{"formula": "amorphous InGaZnO4 of low density (5.53 g/cm³)", "case": "O atom (neighbours Zn at 1.86 Å (which has 3 O), In at 2.03 Å (4 O), In at 2.19 Å (6 O); 2.82 Å from the defect) at an O vacancy (charge +2; the missing O was bonded to 2 In and 1 Ga; nearest metals In at 2.4 Å, In at 2.5 Å, Ga at 2.9 Å, Ga at 3.0 Å and Zn at 3.1 Å)", "xc": "r2SCAN meta-GGA", "remark": "not checked against measurements; a learned potential made the glass; without the cell's charged background, about 0.2 eV higher per unit of positive charge; with the core hole its sign may differ", "initial-state O 1s binding-energy shift (relative to its element's mean in the defect-free film) [eV]": 0.59, "initial-state O 1s binding-energy shift (relative to the same atom without the defect) [eV]": 0.59}
{"formula": "aqueous Si-Si bond oxidation reaction SiH₂(SiH₃)-SiH₃ + H₂O₂ (cluster model of silicon)", "case": "3 further explicit waters, etchant at 1 mol/L, an alternative to the lowest path found, multistep oxidation", "xc": "ωB97M-V/C-PCM//B3LYP-D4", "remark": "this method missed its lab check", "Gibbs energy barrier at 25 °C (largest rise from the reactants or any minimum reached first) [kJ/mol]": 147.8}